DFT results

- BaSr$_{2}$Zn$_{3}$O$_{6}$ in C2, No. 5: HSE theoretical band gap 3.8 eV